Simulation summary

| compound | symmetry | case | method | remark | calculated smallest valence-to-conduction band gap at the same k-point [eV] | observed |
|---|---|---|---|---|---|---|
| Cu$_{2}$GaInO$_{4}$ | P2/m | -3% [100] uniaxial strain, lateral dimensions fixed | PBEsol+D3(BJ) | - | 0.800 | - |
| alpha-mercury(II) sulfide | - | -3% (0001) biaxial strain, out-of-plane dimension fixed | revPBE+D3(BJ) | - | 0.827 | unstrained HgS (P3121): band gap 2.1 eV (red form) |
| C$_{2}$HfSi | P3m1 | - | HSEsol | - | 1.603 | - |
| O$_{6}$Pb$_{2}$SnZr | P4mm | ε$_{biax}$ = +1% in the (110) plane | HSE06@PBE | - | 3.749 | - |
| O$_{4}$SiSn | Cmmm | - | LDA | - | 2.412 | - |
| GeO$_{4}$Si | Fmmm | lattice fixed to that of SnSiO$_{4}$ | HSE06@PBE | - | 3.189 | - |
| CsRbPtCl6 | F-43m | - | GW (G0W0 from PBE) | - | 4.262 | - |
| Cd$_{2}$HgS$_{2}$Se | P3m1 | ε$_{biax}$ = +1.6% in the (0001) plane | HSE06 | - | 0.868 | - |
| Cu$_{2}$InO$_{4}$Sc | C2/m | -4.5% (010) biaxial strain, out-of-plane dimension fixed | LDA | - | 1.584 | - |
| CaCdGeP$_{2}$ | P6$_{3}$mc | +2% [11$\bar{2}$0] uniaxial strain, lateral dimensions fixed | HSE06 | - | 0.511 | - |
| HfO$_{4}$Sn | P$\bar{4}$m2 | - | HSE06@PBE | - | 3.370 | - |
| MoS$_{4}$W | - | atomically thin sheet, uniaxial ΔL/L$_{0}$ = +3% along the in-plane direction orthogonal to a shortest lattice vector | HSEsol | - | 2.123 | - |
| YNbO4 | P-4m2 | - | GW (G0W0 from PBE) | - | 3.114 | YNbO4 (C2/c): optical gap 4.4 eV (luminescence excitation spectrum) |
| Mo3SnS5Se3 | P3m1 | - | GFN1-xTB (tight binding) | doubtful: it relaxed to a cell whose proportions differ from the given one's by over 8% | 0.423 | - |
| PtS2 | P-3m1 | - | TPSS | doubtful: the gap is so narrow that the bands may be crossed or inverted | 0.848 | - |
| vacancy-ordered double perovskite dipotassium hexabromoplatinate | - | - | PBE | - | 0.879 | - |